transition-state theory on r2SCAN+rVV10 gives the reaction N-H* + Mo(C6H6)2 → N-Mo(C6H6)(C6H6·H)* on OH- and NH-terminated β-Si3N4(0001) (6.0 OH/nm², 6.0 NH/nm²) (lateral cell area 1.50 nm², under 10 Pa of gas) (remark: this method missed its lab check on sticking probabilities; a higher saddle may lie on the way; a lower path may exist; from a constrained structure, not a true saddle; its electronic state is in doubt; the path was followed in a higher electronic state; the saddle may be that of another motion; the slab has a lower form; with estimated vibrations) a log10 of the attempt frequency for reaction from the adsorbed state in s⁻¹ at 250 °C of 12.6 and a common logarithm of the forward reaction rate coefficient (per second, from the adsorbed state) at 250 °C of -13.4. transition-state theory on r2SCAN+rVV10 gives the reaction [C5H7O2]* + MoCp2H2 → H* + [C5H7O2]MoH(C5H5)2 (MoCp2H2 = bis(cyclopentadienyl)dihydridomolybdenum) at a full inhibitor layer of acetylacetone (enol) (bound by Hacac + OH* → C5H7O2* + H2O; 3.6 per nm²) on amorphous Al2O3 with 7.2 OH/nm² (lateral cell area 1.11 nm², under 10 Pa of gas) (remark: not checked against measurements; from a constrained structure, not a true saddle; one patch of a glass that a learned potential made; the slab has a lower form; with estimated vibrations) a log10 of the attempt frequency for reaction from the adsorbed state in s⁻¹ at 250 °C of 12.3 and a common logarithm of the forward reaction rate coefficient (per second, from the adsorbed state) at 250 °C of -71.6.